We ran r2SCAN meta-GGA on the 12 O atoms (those within 4 Å of the defect) at an O vacancy (charge 0; the missing O was bonded to 2 Ga and 1 Zn; nearest metals Zn at 1.5 Å, Ga at 1.9 Å, Ga at 2.4 Å, Ga at 2.9 Å and Zn at 3.2 Å) in non-crystalline Ga-Zn oxide of metal composition Ga:Zn = 1:2 (remark: not checked against measurements; a learned potential made the glass; includes a lasting rearrangement of the glass) and found that its mean O 1s ΔBE (initial state, same atoms, defective minus defect-free) is -0.07 eV.

We ran r2SCAN meta-GGA on the 11 non-hydroxyl O atoms (those within 4 Å of the defect) at interstitial H (charge -1; as a hydroxyl; nearest metals Zn at 2.5 Å, Zn at 2.6 Å, Zn at 2.6 Å, In at 2.7 Å and In at 2.7 Å) in amorphous In-Zn oxide (In:Zn = 1:2) (remark: not checked against measurements; a learned potential made the glass; it may ionize in a larger cell; metals trap two of the electrons, and in HSE06 such forms are almost never as stable as charge +1; includes a lasting rearrangement of the glass; without the cell's charged background, about 0.2 eV higher per unit of positive charge) and found that its mean O 1s ΔBE (initial state, same atoms, defective minus defect-free) is 0.04 eV.

We ran r2SCAN meta-GGA on the 14 O atoms (those within 4 Å of the defect) at an O vacancy holding one H (charge -1; as H on metal; the missing O was bonded to 3 In and 1 Zn; nearest metals Zn at 1.7 Å, In at 1.9 Å, In at 2.0 Å, In at 2.4 Å and Ga at 3.7 Å) in amorphous In-Ga-Zn oxide (In:Ga:Zn = 2:1:1) (remark: not checked against measurements; a learned potential made the glass; it may ionize in a larger cell; metals trap two of the electrons, and in HSE06 such forms are almost never as stable as charge +1; without the cell's charged background, about 0.2 eV higher per unit of positive charge) and found that its mean O 1s ΔBE (initial state, same atoms, defective minus defect-free) is -0.14 eV.

We ran r2SCAN meta-GGA on the 15 O atoms (those within 4 Å of the defect) at an O vacancy with one H 2.2 Å away (charge -1; as H on metal; the missing O was bonded to 4 Zn; the metals nearest to the vacant site are Zn at 1.6 Å, Zn at 1.6 Å, Zn at 1.9 Å, Zn at 2.3 Å and Zn at 3.4 Å) in amorphous In-Zn oxide (In:Zn = 1:5) (remark: not checked against measurements; a learned potential made the glass; it may ionize in a larger cell; metals trap two of the electrons, and in HSE06 such forms are almost never as stable as charge +1; without the cell's charged background, about 0.2 eV higher per unit of positive charge) and found that its mean O 1s ΔBE (initial state, same atoms, defective minus defect-free) is -0.14 eV.

We ran r2SCAN meta-GGA on the 14 non-hydroxyl O atoms (those within 4 Å of the defect) at interstitial H (charge +1; as a hydroxyl; nearest metals Ga at 2.3 Å, Ga at 2.8 Å, Ga at 2.9 Å, Zn at 2.9 Å and Ga at 3.1 Å) in non-crystalline Ga-Zn oxide of metal composition Ga:Zn = 5:1 (remark: not checked against measurements; a learned potential made the glass; without the cell's charged background, about 0.2 eV higher per unit of positive charge) and found that its mean O 1s ΔBE (initial state, same atoms, defective minus defect-free) is 0.01 eV.

We ran r2SCAN meta-GGA on the 13 O atoms (those within 4 Å of the defect) at an O vacancy (charge +2; the missing O was bonded to 2 In and 1 Ga; nearest metals Ga at 2.0 Å, In at 2.2 Å, In at 2.5 Å, Ga at 3.3 Å and Zn at 3.6 Å) in amorphous 2:1:2 indium-gallium-zinc oxide (remark: not checked against measurements; a learned potential made the glass; includes a lasting rearrangement of the glass; without the cell's charged background, about 0.2 eV higher per unit of positive charge) and found that its mean O 1s ΔBE (initial state, same atoms, defective minus defect-free) is 0.19 eV.

We ran r2SCAN meta-GGA on the 13 O atoms (those within 4 Å of the defect) at an O vacancy holding one H (charge +1; as H on metal; the missing O was bonded to 2 Ga and 1 Zn; nearest metals Ga at 1.8 Å, Zn at 2.2 Å, Ga at 2.9 Å, Zn at 3.1 Å and Zn at 3.2 Å) in amorphous In-Ga-Zn oxide (In:Ga:Zn = 1:1:2) (remark: not checked against measurements; a learned potential made the glass; includes a lasting rearrangement of the glass; without the cell's charged background, about 0.2 eV higher per unit of positive charge) and found that its mean O 1s ΔBE (initial state, same atoms, defective minus defect-free) is 0.16 eV.

When the 13 O atoms (those within 4 Å of the defect) at an O vacancy holding one H (charge -1; as H on metal; the missing O was bonded to 3 Ga; nearest metals Ga at 1.5 Å, Ga at 1.8 Å, Ga at 2.2 Å, Ga at 3.3 Å and Ga at 3.4 Å) in Ga2O3 (amorphous) is calculated with r2SCAN meta-GGA (remark: not checked against measurements; a learned potential made the glass; metals trap two of the electrons; without the cell's charged background, about 0.2 eV higher per unit of positive charge), the mean O 1s ΔBE (initial state, same atoms, defective minus defect-free) is -0.14 eV.

When the 13 non-hydroxyl O atoms (those within 4 Å of the defect) at interstitial H (charge -1; as a hydroxyl; nearest metals Zn at 2.2 Å, In at 2.4 Å, In at 2.6 Å, In at 2.8 Å and Ga at 3.3 Å) in amorphous 2:3:1 indium-gallium-zinc oxide is calculated with r2SCAN meta-GGA (remark: not checked against measurements; a learned potential made the glass; metals trap two of the electrons, and in HSE06 such forms are almost never as stable as charge +1; without the cell's charged background, about 0.2 eV higher per unit of positive charge), the mean O 1s ΔBE (initial state, same atoms, defective minus defect-free) is -0.02 eV.

When the 9 O atoms (those within 4 Å of the defect) at interstitial H (charge -1; as H on metal; nearest metals Zn at 1.6 Å, Zn at 1.7 Å, In at 3.0 Å, Zn at 3.0 Å and In at 3.1 Å) in non-crystalline In-Zn oxide of metal composition In:Zn = 1:3 is calculated with r2SCAN meta-GGA (remark: not checked against measurements; a learned potential made the glass; the structure isn't a minimum in HSE06; usually not the lowest form at this charge; without the cell's charged background, about 0.2 eV higher per unit of positive charge), the mean O 1s ΔBE (initial state, same atoms, defective minus defect-free) is -0.20 eV.

We ran r2SCAN meta-GGA on the 22 O atoms (those within 4 Å of the defect) at an O vacancy with one H 3.6 Å away (charge -1; as H on metal; the missing O was bonded to 2 In and 1 Zn; the metals nearest to the vacant site are In at 1.6 Å, In at 2.1 Å, In at 2.2 Å, Zn at 2.6 Å and Zn at 3.1 Å) in amorphous 3:1:1 indium-gallium-zinc oxide (remark: not checked against measurements; a learned potential made the glass; it may ionize in a larger cell; metals trap two of the electrons, and in HSE06 such forms are almost never as stable as charge +1; without the cell's charged background, about 0.2 eV higher per unit of positive charge) and found that its mean O 1s ΔBE (initial state, same atoms, defective minus defect-free) is 0.07 eV.

When the 21 non-hydroxyl O atoms (those within 4 Å of the defect) at an O vacancy holding two H (charge +2; as one H on metal and a hydroxyl; the missing O was bonded to 4 In; nearest metals In at 2.1 Å, In at 2.3 Å, In at 2.3 Å, In at 2.6 Å and Ga at 3.5 Å) in amorphous 3:1:2 indium-gallium-zinc oxide is calculated with r2SCAN meta-GGA (remark: not checked against measurements; a learned potential made the glass; without the cell's charged background, about 0.2 eV higher per unit of positive charge), the mean O 1s ΔBE (initial state, same atoms, defective minus defect-free) is 0.14 eV.

We ran r2SCAN meta-GGA on the 11 non-hydroxyl O atoms (those within 4 Å of the defect) at interstitial H (charge -1; as a hydroxyl; nearest metals Ga at 2.5 Å, Ga at 2.6 Å, In at 2.8 Å, In at 3.0 Å and In at 3.1 Å) in non-crystalline In-Ga oxide of metal composition In:Ga = 1:2 (remark: not checked against measurements; a learned potential made the glass; metals trap two of the electrons, and in HSE06 such forms are almost never as stable as charge +1; includes a lasting rearrangement of the glass; without the cell's charged background, about 0.2 eV higher per unit of positive charge) and found that its mean O 1s ΔBE (initial state, same atoms, defective minus defect-free) is -0.08 eV.

When the 11 O atoms (those within 4 Å of the defect) at an O vacancy (charge 0; the missing O was bonded to 4 In; nearest metals In at 1.4 Å, In at 2.0 Å, In at 2.4 Å, In at 2.5 Å and Zn at 3.3 Å) in non-crystalline In-Zn oxide of metal composition In:Zn = 1:1 is calculated with r2SCAN meta-GGA (remark: not checked against measurements; a learned potential made the glass), the mean O 1s ΔBE (initial state, same atoms, defective minus defect-free) is 0.11 eV.

We ran r2SCAN meta-GGA on the 96 O atoms in amorphous In-Ga-Zn oxide (In:Ga:Zn = 1:3:2) (defect-free, quenched sample 8) (remark: not checked against measurements; a learned potential made the glass) and found that its initial-state O 1s BE shift vs. the overall O mean, averaged over the 14 atoms with 1 In and 2 Ga nearest neighbors is 0.05 eV, its initial-state O 1s core-level shift (CLS) averaged over the 6 sites bonded to 1 In, 2 Ga and 1 Zn and referenced to the mean binding energy of all O sites is 0.02 eV, its initial-state O 1s core-level shift (CLS) averaged over the 9 sites bonded to 1 In, 1 Ga and 1 Zn and referenced to the mean binding energy of all O sites is -0.33 eV, its initial-state O 1s core-level shift (CLS) averaged over the 9 sites bonded to 1 In, 1 Ga and 2 Zn and referenced to the mean binding energy of all O sites is 0.18 eV and its initial-state O 1s BE shift vs. the overall O mean, averaged over the 4 atoms with 1 In and 2 Zn nearest neighbors is -0.58 eV.

When the 14 O atoms (those within 4 Å of the defect) at an O vacancy holding one H (charge -1; as H on metal; the missing O was bonded to 2 Ga and 1 Zn; nearest metals Ga at 1.4 Å, Ga at 1.6 Å, Zn at 1.7 Å, Zn at 3.2 Å and Zn at 3.3 Å) in non-crystalline Ga-Zn oxide of metal composition Ga:Zn = 1:5 is calculated with r2SCAN meta-GGA (remark: not checked against measurements; a learned potential made the glass; it may ionize in a larger cell; metals trap two of the electrons, and in HSE06 such forms are almost never as stable as charge +1; without the cell's charged background, about 0.2 eV higher per unit of positive charge), the mean O 1s ΔBE (initial state, same atoms, defective minus defect-free) is -0.19 eV.